[rev-vdW-DF2] cyclo[CH(SiCl₃)CHCHCHCH](a) → Cp(a) + SiCl₃(a) step on a TaSi₂(101̄2) slab with Si termination (remark: this method missed its lab check): reaction barrier measured from the adsorbed reactant = 1.59 eV, apparent activation energy relative to the gas-phase reactant = 0.29 eV
[hybrid DFT (HSE06)] 3C-SiC, beryllium-for-silicon substitution, in its lowest form at each charge (remark: the spin is unsure; not checked against measurements): P_min (q = 0), lowest principal value of the elastic dipole tensor P_ij (P > 0 for expansion) = -1.8 eV, middle principal value of the elastic dipole tensor P_ij at q = 0 (positive = expands the crystal) = -0.8 eV, highest principal component of the elastic dipole tensor, P_max (charge state 0, positive for expansion of the host) = 2.6 eV
[ωB97X-D3(BJ)] gaseous GaBr3(NHMe2)⁻, doublet, anion of: tribromo(dimethylamine)gallium: highest Hirshfeld atomic spin density on any Br atom = 0.18, Hirshfeld spin population on the dimethylamine ligand = 0.02
[DFT (r2SCAN)] amorphous Ga-Zn oxide (Ga:Zn = 5:1), O atom (bonded to 3 Ga and 1 Zn; to 3 Ga without the defect; 2.60 Å from the defect) at an O vacancy holding two H (charge +2; as one H on metal and a hydroxyl; the missing O was bonded to 2 Ga and 2 Zn; nearest metals Ga at 1.8 Å, Zn at 2.2 Å, Ga at 2.3 Å, Zn at 2.5 Å and Ga at 3.2 Å) (remark: not checked against measurements; a learned potential made the glass; without the cell's charged background, about 0.2 eV higher per unit of positive charge; with the core hole its sign may differ): initial-state contribution to the O 1s binding energy shift from the average over O atoms in the defect-free film = 1.64 eV, initial-state contribution to the O 1s binding energy shift, referenced to the same atom with no defect present = 1.29 eV
[transition-state theory on HSE06-D3(BJ)//r2SCAN+rVV10] hydroxylated bixbyite In₂O₃(111) surface with a bridging OH density of 3.4 nm⁻², reaction O-InMe2* + H2O → O-InMe(OH)* + CH4 (co-reactant's ligand exchange; following O-H* + InMe3 → O-InMe2* + CH4; the grafted In is bonded to one O and one OH of the surface), 1.78 nm² cell (remark: r2SCAN+rVV10 missed its lab check on barriers; a higher saddle may lie on the way; the barrier may be largely the molecule's release from another site): log10[k(400 °C)/s⁻¹], starting from the adsorbed state = 2.2
[LC-ωPBE-D3(BJ)/SMD//B3LYP-D4] aqueous reaction H2O + H8O7Si5 (SMILES O[Si]12O[SiH2]O[SiH](O[SiH2]O1)O[SiH2]O2) → H10O8Si5 (SMILES O[SiH2]O[SiH]1O[SiH2]O[Si](O)(O)O[SiH2]O1), undissociated molecules at 1 mol/L in pure water, no explicit solvent (remark: checked against only a few measurements): free energy of reaction ΔG_r (T = 25 °C) = 19.3 kJ mol⁻¹
[DD-PBE0 on r2SCAN geometries] Mg interstitial in a-MgSiO₃, charge 0, mean over cells' lowest sites (remark: not checked against measurements; a learned potential made the glass): insertion energy relative to an isolated Mg atom = -1.77 eV
[harmonic transition-state theory on optB88-vdW//rev-vdW-DF2] the reaction HCHO* → HCO* + H* on Si-terminated Mo3Si(110) (remark: the same calculation in rev-vdW-DF2 missed its lab check on barriers): log₁₀ of the forward rate constant k_f (s⁻¹) at 200 °C = 7.9, log₁₀ of the forward rate constant k_f (s⁻¹) at 300 °C = 8.8, log₁₀ of the forward rate constant k_f (s⁻¹) at 400 °C = 9.4, log₁₀(k_−1/s⁻¹), reverse step, per site with θ = 1 for each reacting adsorbate, T = 300 °C = 12.0, log10 of the reactive uptake coefficient per gas-surface collision at T = 300 °C = 0.0